Simulation summary

Sb<sub>5</sub>O<sub>10</sub>P [P2<sub>1</sub>2<sub>1</sub>2<sub>1</sub>]
functional: DFT (r2SCAN)
n(Sb 5s) per atom summed over filled states: 1.6
centroid of the occupied Sb 5s PDOS (E<sub>VBM</sub> = 0): -5.85 eV
n(Sb 5p) per atom summed over filled states: 1.5
centroid of the occupied Sb 5p PDOS (E<sub>VBM</sub> = 0): -3.56 eV
n(P 3p) per atom summed over filled states: 1.1
centroid of the occupied P 3p PDOS (E<sub>VBM</sub> = 0): -5.31 eV

Rh<sub>6</sub>BSb<sub>2</sub> [C2/m]
functional: DFT (r2SCAN)
n(Rh 4d) per atom summed over filled states: 8.4
mean energy of the filled rhodium 4d states measured from the Fermi level: -2.85 eV
n(B 2p) per atom summed over filled states: 2.3
mean energy of the filled boron 2p states measured from the Fermi level: -5.31 eV
n(Sb 5s) per atom summed over filled states: 1.5
mean energy of the filled antimony 5s states measured from the Fermi level: -10.75 eV

MnB [I41/amd]
functional: DFT (r2SCAN)
n(Mn 3d) per atom summed over filled states: 5.8
mean energy of the filled manganese 3d states measured from the Fermi level: -2.52 eV
n(B 2p) per atom summed over filled states: 2.7
mean energy of the filled boron 2p states measured from the Fermi level: -5.09 eV

Al<sub>2</sub>Cu<sub>3</sub>Sc [P6<sub>3</sub>/mmc]
functional: DFT (r2SCAN)
n(Sc 3d) per atom summed over filled states: 2.0
mean energy of the filled scandium 3d states measured from the Fermi level: -2.04 eV
n(Cu 3d) per atom summed over filled states: 9.7
mean energy of the filled copper 3d states measured from the Fermi level: -3.79 eV
n(Al 3p) per atom summed over filled states: 2.6
mean energy of the filled aluminum 3p states measured from the Fermi level: -3.60 eV

Na2CdThS4 [P2/m]
functional: DFT (r2SCAN)
n(Cd 4d) per atom summed over filled states: 10
centroid of the occupied Cd 4d PDOS (E<sub>VBM</sub> = 0): -7.48 eV
n(Th 6d) per atom summed over filled states: 2.2
n(Th 5f) per atom summed over filled states: 0.7
centroid of the occupied Th 5f PDOS (E<sub>VBM</sub> = 0): -1.29 eV
n(S 3p) per atom summed over filled states: 4.9

Sr4LaO(BO3)3 [Cm]
functional: DFT (r2SCAN)
n(La 5d) per atom summed over filled states: 1.1
centroid of the occupied La 5d PDOS (E<sub>VBM</sub> = 0): -2.00 eV
n(La 4f) per atom summed over filled states: 0.2
centroid of the occupied La 4f PDOS (E<sub>VBM</sub> = 0): -1.03 eV
n(B 2p) per atom summed over filled states: 1.0
centroid of the occupied B 2p PDOS (E<sub>VBM</sub> = 0): -3.92 eV

Ag14AuBi [Amm2]
functional: DFT (r2SCAN)
n(Ag 4d) per atom summed over filled states: 9.9
mean energy of the filled silver 4d states measured from the Fermi level: -4.72 eV
n(Au 5d) per atom summed over filled states: 9.7
mean energy of the filled gold 5d states measured from the Fermi level: -4.49 eV
n(Bi 6s) per atom summed over filled states: 1.9
mean energy of the filled bismuth 6s states measured from the Fermi level: -11.22 eV

Ir<sub>2</sub>Rh<sub>3</sub>W [Pmmn]
functional: DFT (r2SCAN)
n(W 5d) per atom summed over filled states: 4.8
mean energy of the filled tungsten 5d states measured from the Fermi level: -3.56 eV
n(Rh 4d) per atom summed over filled states: 8.2
mean energy of the filled rhodium 4d states measured from the Fermi level: -3.36 eV
n(Ir 5d) per atom summed over filled states: 7.8
mean energy of the filled iridium 5d states measured from the Fermi level: -3.78 eV

CdCeRbS<sub>3</sub> [Cmcm]
functional: r2SCAN+rVV10
n(Rb 4p) per atom summed over filled states: 6.0
centroid of the occupied Rb 4p PDOS (E<sub>VBM</sub> = 0): -11.74 eV
n(Ce 5d) per atom summed over filled states: 1.8
n(Ce 4f) per atom summed over filled states: 1.3
centroid of the occupied Ce 4f PDOS (E<sub>VBM</sub> = 0): -0.31 eV
n(Cd 4d) per atom summed over filled states: 10

AuSc<sub>4</sub>SbO [Cmcm]
functional: DFT (r2SCAN)
n(Sb 5p) per atom summed over filled states: 4.0
mean energy of the filled antimony 5p states measured from the Fermi level: -3.46 eV
n(O 2p) per atom summed over filled states: 4.9
mean energy of the filled oxygen 2p states measured from the Fermi level: -6.76 eV

BaRu2Ga9 [P6/mmm]
functional: DFT (r2SCAN)
n(Ga 4p) per atom summed over filled states: 2.0
mean energy of the filled gallium 4p states measured from the Fermi level: -3.32 eV

Pd6SbAs2 [C2/m]
functional: DFT (r2SCAN)
n(Pd 4d) per atom summed over filled states: 9.3
mean energy of the filled palladium 4d states measured from the Fermi level: -3.12 eV
n(Sb 5s) per atom summed over filled states: 1.6
mean energy of the filled antimony 5s states measured from the Fermi level: -10.20 eV
n(Sb 5p) per atom summed over filled states: 3.2
mean energy of the filled antimony 5p states measured from the Fermi level: -4.35 eV

AlMgLa [P6<sub>3</sub>mc]
functional: DFT (r2SCAN)
n(La 5d) per atom summed over filled states: 2.4
mean energy of the filled lanthanum 5d states measured from the Fermi level: -1.39 eV
n(La 4f) per atom summed over filled states: 0.1
mean energy of the filled lanthanum 4f states measured from the Fermi level: -0.80 eV
n(Al 3p) per atom summed over filled states: 2.8
mean energy of the filled aluminum 3p states measured from the Fermi level: -1.12 eV

Al<sub>2</sub>Au<sub>7</sub>Ag [I4/mmm]
functional: DFT (r2SCAN)
n(Ag 4d) per atom summed over filled states: 9.9
mean energy of the filled silver 4d states measured from the Fermi level: -4.41 eV
n(Au 5d) per atom summed over filled states: 9.7
mean energy of the filled gold 5d states measured from the Fermi level: -4.77 eV
n(Al 3p) per atom summed over filled states: 2.5
mean energy of the filled aluminum 3p states measured from the Fermi level: -4.26 eV

SrPbSn2Cl8 [P-1]
functional: r2SCAN+rVV10
n(Pb 6s) per atom summed over filled states: 2.0
centroid of the occupied Pb 6s PDOS (E<sub>VBM</sub> = 0): -6.42 eV
n(Pb 6p) per atom summed over filled states: 1.2
n(Sn 5s) per atom summed over filled states: 1.9
centroid of the occupied Sn 5s PDOS (E<sub>VBM</sub> = 0): -4.20 eV
n(Sn 5p) per atom summed over filled states: 1.4

SnSi2O6 [C2/c]
functional: DFT (r2SCAN)
n(O 2p) per atom summed over filled states: 5.1
centroid of the occupied O 2p PDOS (E<sub>VBM</sub> = 0): -2.59 eV

Ag<sub>2</sub>TlPO<sub>4</sub> [I222]
functional: DFT (r2SCAN)
n(Tl 6s) per atom summed over filled states: 1.9
centroid of the occupied Tl 6s PDOS (E<sub>VBM</sub> = 0): -3.92 eV
n(Tl 6p) per atom summed over filled states: 0.7
centroid of the occupied Tl 6p PDOS (E<sub>VBM</sub> = 0): -4.02 eV
n(Ag 4d) per atom summed over filled states: 9.9
centroid of the occupied Ag 4d PDOS (E<sub>VBM</sub> = 0): -2.32 eV

Ga<sub>3</sub>Rh<sub>4</sub>Mn [Pmmm]
functional: DFT (r2SCAN)
n(Mn 3d) per atom summed over filled states: 5.5
mean energy of the filled manganese 3d states measured from the Fermi level: -3.02 eV
n(Rh 4d) per atom summed over filled states: 8.4
mean energy of the filled rhodium 4d states measured from the Fermi level: -2.92 eV
n(Ga 4s) per atom summed over filled states: 1.0
mean energy of the filled gallium 4s states measured from the Fermi level: -7.89 eV

Tc<sub>4</sub>CeP<sub>2</sub> [Cmmm]
functional: DFT (r2SCAN)
n(Ce 5d) per atom summed over filled states: 2.3
mean energy of the filled cerium 5d states measured from the Fermi level: -3.08 eV
n(Ce 4f) per atom summed over filled states: 1.1
mean energy of the filled cerium 4f states measured from the Fermi level: -0.48 eV
n(Tc 4d) per atom summed over filled states: 6.1
mean energy of the filled technetium 4d states measured from the Fermi level: -2.77 eV

Ga<sub>3</sub>Ir<sub>2</sub>NiZr<sub>2</sub>Hf [Amm2]
functional: DFT (r2SCAN)
n(Hf 5d) per atom summed over filled states: 3.0
mean energy of the filled hafnium 5d states measured from the Fermi level: -2.92 eV
n(Zr 4d) per atom summed over filled states: 3.0
mean energy of the filled zirconium 4d states measured from the Fermi level: -2.72 eV
n(Ni 3d) per atom summed over filled states: 8.8
mean energy of the filled nickel 3d states measured from the Fermi level: -2.06 eV

CrCs<sub>2</sub>IF<sub>6</sub> [I4/mmm]
functional: r2SCAN+U
n(Cs 5p) per atom summed over filled states: 6.0
centroid of the occupied Cs 5p PDOS (E<sub>VBM</sub> = 0): -7.18 eV
n(Cr 3d) per atom summed over filled states: 3.9
centroid of the occupied Cr 3d PDOS (E<sub>VBM</sub> = 0): -2.21 eV
n(I 5p) per atom summed over filled states: 4.3
centroid of the occupied I 5p PDOS (E<sub>VBM</sub> = 0): -1.59 eV

Y2MnCuC [P4/mmm]
functional: DFT (r2SCAN)
n(C 2p) per atom summed over filled states: 3.5
mean energy of the filled carbon 2p states measured from the Fermi level: -2.84 eV

PuNiBaSe<sub>3</sub> [Cmcm]
functional: r2SCAN+rVV10
n(Ba 5p) per atom summed over filled states: 6.0
mean energy of the filled barium 5p states measured from the Fermi level: -13.61 eV
n(Ni 3d) per atom summed over filled states: 8.8
mean energy of the filled nickel 3d states measured from the Fermi level: -1.59 eV
n(Pu 6d) per atom summed over filled states: 2.4
n(Pu 5f) per atom summed over filled states: 5.3

Al<sub>2</sub>FeY<sub>6</sub> [P-62m]
functional: DFT (r2SCAN)
n(Y 4d) per atom summed over filled states: 2.0
mean energy of the filled yttrium 4d states measured from the Fermi level: -1.28 eV
n(Fe 3d) per atom summed over filled states: 6.7
mean energy of the filled iron 3d states measured from the Fermi level: -2.39 eV
n(Al 3p) per atom summed over filled states: 2.5
mean energy of the filled aluminum 3p states measured from the Fermi level: -1.39 eV